Relaxed structures from a DFT study of the reaction Si* + 2 BCl3(g) → [2 B in Si's place, with 2 Cl adsorbed]* + SiCl4(g) at a top Si atom (originally bonded to 4 O) on amorphous SiO2 with 1.4 free OH per nm²

They can include metastable forms and reference structures, such as a clean host or a free molecule. Learned potentials proposed many of the starting structures, and made any amorphous part.

A slab (B2Cl2H8O58Si28), relaxed in r2SCAN+rVV10 with the first 34 atoms held:
98
Lattice="12.0481 0 0 -0.1842 12.0409 0 0 0 30" pbc="T T F"
H 6.495 8.504 6
H 1.397 2.37 6.221
H 5.891 4.253 6.189
H 11.44 11.547 6.235
O 0.269 11.591 6.618
O 0.771 2.226 6.933
O 8.161 3.645 7.092
H 10.633 4.226 7.212
Si 6.606 3.958 7.436
Si 6.571 8.685 7.449
Si 0.771 0.764 7.654
O 7.192 10.182 7.744
H 2.94 4.14 7.884
Si 9.444 3.98 8.027
O 5.941 2.668 8.148
O 7.549 7.546 8.092
O 5.076 8.57 8.086
O 2.237 0.405 8.21
O 6.488 5.182 8.481
O 9.145 0.083 8.704
O 11.695 0.874 8.784
O 9.067 5.368 8.81
O 3.884 10.753 8.875
O 9.703 2.679 8.951
Si 7.654 6.183 8.968
Si 7.948 10.878 9.001
Si 3.326 0.06 9.346
Si 10.2 1.178 9.301
Si 4.285 9.267 9.312
O 8.806 9.659 9.647
O 2.968 8.441 9.835
O 6.863 11.426 10.101
O 5.329 9.28 10.562
O 2.308 11.819 10.685
Si 2.945 4.301 9.367
Si 5.326 2.519 9.63
O 2.959 5.887 9.603
O 4.474 1.153 9.651
O 4.32 3.718 9.992
O 1.721 3.618 10.209
O 7.354 6.414 10.54
O 6.573 2.655 10.649
Si 2.822 7.073 10.665
O 10.488 1.099 10.871
Si 9.121 9.504 11.289
O 1.396 6.93 11.425
O 9.153 3.255 11.536
Si 7.73 2.5 11.739
O 4.077 7.139 11.703
Si 7.091 11.614 11.674
O 8.135 0.931 11.811
Si 1.35 3.349 11.779
O 8.99 7.965 11.785
O 10.538 10.11 11.799
Si 10.447 2.318 11.927
O 11.788 3.2 11.912
Si 5.045 8.434 11.945
Si 7.688 7.011 12.003
O 7.969 10.331 12.082
Si 2.037 0.304 12.165
O 2.048 1.945 12.235
O 6.441 7.902 12.526
O 0.353 11.839 12.534
O 5.815 11.917 12.633
O 1.778 4.675 12.664
Si 1.124 6.187 12.851
O 4.318 9.445 12.944
O 7.879 5.847 13.112
Si 11.345 10.726 13.084
O 7.217 2.906 13.189
O 11.586 5.932 13.191
O 2.904 11.729 13.239
O 10.201 1.617 13.342
O 0.185 9.536 13.739
O 1.673 7.274 13.941
Si 3.683 10.505 13.972
Si 9.346 0.549 14.25
O 10.274 11.364 14.185
Si 6.29 0.04 14.263
B 11.13 5.295 14.302
O 7.724 11.724 14.299
O 9.846 4.95 14.51
Si 8.288 5.36 14.603
Si 1.286 8.72 14.613
Si 7.43 2.572 14.764
O 2.605 9.648 14.832
O 4.924 11.13 14.862
O 6.189 1.51 14.992
O 8.774 1.766 15.252
O 7.48 4.109 15.309
O 10.567 7.78 15.477
Cl 0.245 4.762 15.554
O 8.094 6.624 15.622
H 9.68 7.512 15.777
O 0.681 8.442 16.097
B 11.483 8.034 16.438
H 7.646 6.442 16.451
Cl 11.078 7.849 18.154

A slab (B2Cl2H8O58Si28), relaxed in r2SCAN+rVV10 with the first 34 atoms held:
98
Lattice="12.0481 0 0 -0.1842 12.0409 0 0 0 30" pbc="T T F"
H 6.495 8.504 6
H 1.397 2.37 6.221
H 5.891 4.253 6.189
H 11.44 11.547 6.235
O 0.269 11.591 6.618
O 0.771 2.226 6.933
O 8.161 3.645 7.092
H 10.633 4.226 7.212
Si 6.606 3.958 7.436
Si 6.571 8.685 7.449
Si 0.771 0.764 7.654
O 7.192 10.182 7.744
H 2.94 4.14 7.884
Si 9.444 3.98 8.027
O 5.941 2.668 8.148
O 7.549 7.546 8.092
O 5.076 8.57 8.086
O 2.237 0.405 8.21
O 6.488 5.182 8.481
O 9.145 0.083 8.704
O 11.695 0.874 8.784
O 9.067 5.368 8.81
O 3.884 10.753 8.875
O 9.703 2.679 8.951
Si 7.654 6.183 8.968
Si 7.948 10.878 9.001
Si 3.326 0.06 9.346
Si 10.2 1.178 9.301
Si 4.285 9.267 9.312
O 8.806 9.659 9.647
O 2.968 8.441 9.835
O 6.863 11.426 10.101
O 5.329 9.28 10.562
O 2.308 11.819 10.685
Si 2.944 4.3 9.367
Si 5.326 2.52 9.63
O 2.957 5.887 9.603
O 4.474 1.153 9.651
O 4.32 3.718 9.992
O 1.721 3.617 10.209
O 7.354 6.414 10.54
O 6.573 2.657 10.649
Si 2.822 7.073 10.665
O 10.487 1.098 10.871
Si 9.122 9.504 11.289
O 1.397 6.931 11.427
O 9.154 3.255 11.536
Si 7.73 2.501 11.74
O 4.078 7.139 11.702
Si 7.091 11.614 11.674
O 8.134 0.931 11.811
Si 1.351 3.348 11.779
O 8.99 7.966 11.785
O 10.538 10.11 11.799
Si 10.446 2.317 11.927
O 11.789 3.198 11.913
Si 5.045 8.434 11.945
Si 7.688 7.012 12.003
O 7.97 10.331 12.082
Si 2.037 0.304 12.165
O 2.05 1.945 12.235
O 6.441 7.903 12.526
O 0.352 11.841 12.533
O 5.815 11.916 12.633
O 1.779 4.674 12.664
Si 1.124 6.186 12.852
O 4.317 9.445 12.944
O 7.878 5.847 13.112
Si 11.345 10.727 13.083
O 7.217 2.907 13.19
O 11.586 5.929 13.189
O 2.902 11.727 13.24
O 10.2 1.616 13.342
O 0.187 9.538 13.736
O 1.671 7.272 13.943
Si 3.683 10.504 13.972
O 10.274 11.363 14.186
Si 6.29 0.039 14.263
Si 9.346 0.549 14.25
B 11.129 5.291 14.299
O 7.724 11.723 14.3
O 9.845 4.944 14.504
Si 8.289 5.358 14.602
Si 1.286 8.72 14.613
Si 7.43 2.572 14.764
O 2.606 9.646 14.833
O 4.924 11.129 14.862
O 6.189 1.509 14.991
O 8.774 1.766 15.252
O 7.48 4.109 15.31
O 10.567 7.773 15.464
Cl 0.242 4.761 15.554
O 8.098 6.622 15.621
H 9.678 7.513 15.762
O 0.674 8.449 16.096
B 11.47 8.053 16.43
H 7.667 6.436 16.46
Cl 11.039 7.918 18.144

A slab (B2Cl2H8O58Si28), relaxed in r2SCAN+rVV10 with the first 34 atoms held:
98
Lattice="12.0481 0 0 -0.1842 12.0409 0 0 0 30" pbc="T T F"
H 6.495 8.504 6
H 1.397 2.37 6.221
H 5.891 4.253 6.189
H 11.44 11.547 6.235
O 0.269 11.591 6.618
O 0.771 2.226 6.933
O 8.161 3.645 7.092
H 10.633 4.226 7.212
Si 6.606 3.958 7.436
Si 6.571 8.685 7.449
Si 0.771 0.764 7.654
O 7.192 10.182 7.744
H 2.94 4.14 7.884
Si 9.444 3.98 8.027
O 5.941 2.668 8.148
O 7.549 7.546 8.092
O 5.076 8.57 8.086
O 2.237 0.405 8.21
O 6.488 5.182 8.481
O 9.145 0.083 8.704
O 11.695 0.874 8.784
O 9.067 5.368 8.81
O 3.884 10.753 8.875
O 9.703 2.679 8.951
Si 7.654 6.183 8.968
Si 7.948 10.878 9.001
Si 3.326 0.06 9.346
Si 10.2 1.178 9.301
Si 4.285 9.267 9.312
O 8.806 9.659 9.647
O 2.968 8.441 9.835
O 6.863 11.426 10.101
O 5.329 9.28 10.562
O 2.308 11.819 10.685
Si 2.944 4.3 9.367
Si 5.325 2.519 9.63
O 2.956 5.886 9.607
O 4.472 1.153 9.652
O 4.318 3.716 9.992
O 1.718 3.617 10.207
O 7.358 6.424 10.536
O 6.576 2.653 10.641
Si 2.823 7.075 10.666
O 10.502 1.106 10.87
Si 9.113 9.499 11.29
O 1.394 6.939 11.425
O 9.148 3.257 11.54
Si 7.725 2.5 11.739
O 4.075 7.143 11.706
Si 7.094 11.62 11.674
O 8.147 0.932 11.797
Si 1.337 3.356 11.775
O 8.989 7.964 11.802
O 10.534 10.102 11.812
Si 10.442 2.325 11.925
O 11.775 3.224 11.909
Si 5.05 8.434 11.948
Si 7.687 6.994 12.013
O 7.968 10.333 12.084
Si 2.049 0.306 12.166
O 2.017 1.943 12.233
O 6.443 7.899 12.526
O 0.392 11.779 12.566
O 5.825 11.93 12.639
O 1.769 4.682 12.659
Si 1.129 6.196 12.851
O 4.322 9.449 12.946
O 7.88 5.814 13.095
Si 11.333 10.721 13.098
O 7.192 2.885 13.181
O 11.591 5.98 13.222
O 2.946 11.765 13.225
O 10.222 1.608 13.337
O 0.081 9.475 13.815
O 1.697 7.292 13.929
Si 3.703 10.53 13.959
O 10.269 11.366 14.196
Si 6.3 0.06 14.271
Si 9.345 0.568 14.255
B 11.135 5.28 14.304
O 7.732 11.736 14.3
O 9.853 4.981 14.527
Si 8.287 5.416 14.634
Si 1.305 8.722 14.619
Si 7.427 2.603 14.764
O 2.577 9.703 14.796
H 10.626 8.467 14.896
O 4.935 11.141 14.863
O 6.199 1.522 15.008
O 8.78 1.792 15.238
O 7.481 4.135 15.285
Cl 0.27 4.711 15.519
O 8.051 6.65 15.625
O 10.454 8.032 15.743
H 8.81 7.22 15.83
O 0.74 8.4 16.11
B 11.569 8.002 16.543
Cl 11.355 7.427 18.182

A slab (B2Cl2H8O58Si28), relaxed in r2SCAN+rVV10 with the first 34 atoms held:
98
Lattice="12.0481 0 0 -0.1842 12.0409 0 0 0 30" pbc="T T F"
H 6.495 8.504 6
H 1.397 2.37 6.221
H 5.891 4.253 6.189
H 11.44 11.547 6.235
O 0.269 11.591 6.618
O 0.771 2.226 6.933
O 8.161 3.645 7.092
H 10.633 4.226 7.212
Si 6.606 3.958 7.436
Si 6.571 8.685 7.449
Si 0.771 0.764 7.654
O 7.192 10.182 7.744
H 2.94 4.14 7.884
Si 9.444 3.98 8.027
O 5.941 2.668 8.148
O 7.549 7.546 8.092
O 5.076 8.57 8.086
O 2.237 0.405 8.21
O 6.488 5.182 8.481
O 9.145 0.083 8.704
O 11.695 0.874 8.784
O 9.067 5.368 8.81
O 3.884 10.753 8.875
O 9.703 2.679 8.951
Si 7.654 6.183 8.968
Si 7.948 10.878 9.001
Si 3.326 0.06 9.346
Si 10.2 1.178 9.301
Si 4.285 9.267 9.312
O 8.806 9.659 9.647
O 2.968 8.441 9.835
O 6.863 11.426 10.101
O 5.329 9.28 10.562
O 2.308 11.819 10.685
Si 2.954 4.302 9.369
Si 5.329 2.515 9.63
O 2.981 5.89 9.589
O 4.472 1.152 9.651
O 4.327 3.715 9.994
O 1.733 3.639 10.229
O 7.339 6.418 10.536
O 6.578 2.639 10.644
Si 2.844 7.068 10.659
O 10.48 1.091 10.871
Si 9.112 9.485 11.286
O 1.428 6.923 11.427
O 9.141 3.245 11.551
O 4.098 7.132 11.696
Si 7.091 11.607 11.676
O 8.134 0.922 11.825
Si 7.719 2.492 11.751
Si 1.331 3.353 11.787
O 8.979 7.944 11.783
O 10.538 10.071 11.816
Si 10.438 2.314 11.929
O 11.775 3.195 11.876
Si 5.048 8.437 11.945
Si 7.663 6.992 12.012
O 7.973 10.324 12.08
Si 2.046 0.303 12.166
O 2.02 1.939 12.24
O 6.446 7.928 12.53
O 0.386 11.776 12.558
O 5.819 11.9 12.642
O 1.738 4.664 12.707
Si 1.099 6.184 12.84
O 4.297 9.44 12.935
O 7.813 5.823 13.112
O 11.574 5.971 13.105
Si 11.335 10.712 13.093
O 7.18 2.885 13.19
O 2.934 11.756 13.233
O 10.225 1.585 13.336
O 0.104 9.463 13.787
B 10.603 6.17 14.047
O 1.648 7.256 13.96
Si 3.695 10.519 13.958
H 10.798 8.139 14.094
Si 9.345 0.542 14.247
O 10.271 11.344 14.192
Si 6.3 0.03 14.273
O 7.731 11.703 14.305
O 9.82 5.144 14.497
O 10.32 7.424 14.537
Si 1.301 8.708 14.623
Si 8.209 5.419 14.665
Si 7.428 2.574 14.766
O 2.579 9.68 14.799
O 4.93 11.116 14.865
O 6.199 1.493 15.007
O 8.779 1.761 15.233
O 7.489 4.094 15.314
O 7.827 6.601 15.691
H 8.41 7.366 15.658
O 0.71 8.475 16.116
Cl 0.391 5.839 16.699
B 0.077 7.567 16.867
Cl 10.989 8.098 18.088

A slab (B2Cl2H8O58Si28), relaxed in r2SCAN+rVV10 with the first 34 atoms held:
98
Lattice="12.0481 0 0 -0.1842 12.0409 0 0 0 30" pbc="T T F"
H 6.495 8.504 6
H 1.397 2.37 6.221
H 5.891 4.253 6.189
H 11.44 11.547 6.235
O 0.269 11.591 6.618
O 0.771 2.226 6.933
O 8.161 3.645 7.092
H 10.633 4.226 7.212
Si 6.606 3.958 7.436
Si 6.571 8.685 7.449
Si 0.771 0.764 7.654
O 7.192 10.182 7.744
H 2.94 4.14 7.884
Si 9.444 3.98 8.027
O 5.941 2.668 8.148
O 7.549 7.546 8.092
O 5.076 8.57 8.086
O 2.237 0.405 8.21
O 6.488 5.182 8.481
O 9.145 0.083 8.704
O 11.695 0.874 8.784
O 9.067 5.368 8.81
O 3.884 10.753 8.875
O 9.703 2.679 8.951
Si 7.654 6.183 8.968
Si 7.948 10.878 9.001
Si 3.326 0.06 9.346
Si 10.2 1.178 9.301
Si 4.285 9.267 9.312
O 8.806 9.659 9.647
O 2.968 8.441 9.835
O 6.863 11.426 10.101
O 5.329 9.28 10.562
O 2.308 11.819 10.685
Si 2.959 4.303 9.365
O 4.478 1.149 9.65
Si 5.331 2.514 9.632
O 3.014 5.894 9.562
O 4.326 3.71 9.996
O 1.733 3.655 10.228
O 7.338 6.427 10.536
Si 2.844 7.059 10.64
O 6.577 2.65 10.652
O 10.481 1.098 10.871
Si 9.122 9.493 11.289
O 1.417 6.87 11.38
O 9.152 3.252 11.541
Si 7.731 2.498 11.746
O 4.087 7.132 11.692
Si 7.092 11.61 11.674
O 8.13 0.928 11.823
Si 1.35 3.354 11.79
O 8.974 7.954 11.806
O 10.546 10.08 11.799
Si 10.45 2.318 11.93
O 11.79 3.197 11.893
Si 5.025 8.446 11.947
Si 7.647 7.02 12.003
O 7.978 10.33 12.08
Si 2.037 0.303 12.165
O 2.043 1.942 12.231
O 6.427 7.938 12.533
O 0.357 11.821 12.531
O 5.816 11.899 12.635
O 1.778 4.657 12.711
Si 1.172 6.189 12.839
O 4.274 9.444 12.939
O 7.779 5.843 13.111
Si 11.355 10.705 13.082
O 7.22 2.911 13.198
O 11.649 5.976 13.184
O 2.905 11.741 13.246
O 10.208 1.602 13.339
O 0.186 9.51 13.739
O 1.761 7.301 13.871
Si 3.67 10.511 13.982
Si 9.353 0.533 14.244
B 10.78 5.992 14.205
O 10.275 11.344 14.174
Si 6.295 0.022 14.264
O 7.729 11.709 14.3
O 9.823 5.049 14.38
Si 8.23 5.355 14.591
Si 1.308 8.702 14.608
Si 7.438 2.553 14.767
O 2.59 9.673 14.857
O 4.926 11.117 14.863
O 6.196 1.495 14.99
O 10.734 7.149 15.062
O 8.783 1.75 15.248
O 7.501 4.09 15.328
H 9.842 7.233 15.473
O 8.093 6.657 15.573
O 0.665 8.304 16.028
B 11.849 7.277 16.338
Cl 0.538 5.572 16.356
H 7.893 6.521 16.503
Cl 10.759 7.591 17.771
